Computed values

| Crystal | Symmetry | Functional | Bulk elastic modulus [GPa] |
|---|---|---|---|
| TiTa2Nb2N5 | C2/m | MACE-MPA-0 (machine-learned potential) | 279 |
| AgPt | P4/mmm | DFT-r2SCAN | 173 |
| Nb₂Zr₂Hf₂C₃N₃ | Pm, No. 6 | PET-OMat-S (machine-learned potential) | 248 |
| NiPd | P3̄m1, No. 164 | MEAM (force field) | 186 |
| WGeSi | Cm | MACE-MPA-0 (machine-learned potential) | 230 |
| Sn2S3Se | R-3m | DFT-r2SCAN | 43 |
| L10 PdAu | P4/mmm | DFT-PBE | 155 |
| Bi₃SbSeTe₅ | Cm, No. 8 | PET-MAD-S 1.6 (machine-learned potential) | 25 |
| ZrLa₄Si₂O₁₂ | R3̄, No. 148 | MACE-MPA-0 (machine-learned potential) | 166 |
| Ru₄GeSi | Pmn2₁, No. 31 | MACE-MPA-0 (machine-learned potential) | 290 |
| Ru₅NbTaTi₃ | Pm, No. 6 | MACE-MPA-0 (machine-learned potential) | 217 |
| Mn3Au3Sn2 | Amm2 | MACE-MPA-0 (machine-learned potential) | 73 |
| Mo₂WS₂Se₄ | Cm, No. 8 | PET-OMAD-S+D3(BJ) (machine-learned potential) | 74 |
| NiPdGeSi | Pm | PET-OMat-S (machine-learned potential) | 136 |
| NaSbO₂ (sodium metaantimonite) | C2/c, No. 15 | DFT-PBE | 30 |
| Al₂GaInO₆ | Cm, No. 8 | MACE-MPA-0+D3(BJ) (machine-learned potential) | 156 |
| CoRh | P6̄m2, No. 187 | PET-OMat-S (machine-learned potential) | 140 |
| AuCuSn2 | P3m1 | PET-OMat-S (machine-learned potential) | 72 |
| PtNiGeSi | Pmc21 | PET-OMat-S (machine-learned potential) | 149 |
| GaAlSb₂ | P4̄m2, No. 115 | PET-OMAD-S (machine-learned potential) | 48 |
| L12 PdCo₃ | - | SevenNet-0 (machine-learned potential) | 175 |
| Ru₄Te₅Se₃ | R3, No. 146 | DFT-PBEsol | 138 |
| VPtNi | Imm2 | SevenNet-0 (machine-learned potential) | 190 |
| VZr₃N₄ | Cmmm, No. 65 | MACE-MPA-0 (machine-learned potential) | 213 |
| NbTiSi₄ | F222, No. 22 | PET-OMat-S (machine-learned potential) | 157 |
| Zn₅S₂Se₂Te | R3m, No. 160 | Stillinger-Weber (force field) | 90 |
| Hf₂MgN₃I | P4/mmm, No. 123 | PET-OMat-S (machine-learned potential) | 114 |
| MgCaCl₄ | C2/m, No. 12 | PBE+D3(BJ) | 19 |
| Si₆Sn₃Ge₂C | P3, No. 143 | DFT-PBEsol | 80 |
| Ga₂AlIn₃P₃As₃ | Cm, No. 8 | DFT-PBEsol | 67 |
| CoFeMn | P3m1, No. 156 | MEAM (force field) | 175 |
| AlSc₄N₅ | Immm, No. 71 | PET-OMAD-S (machine-learned potential) | 210 |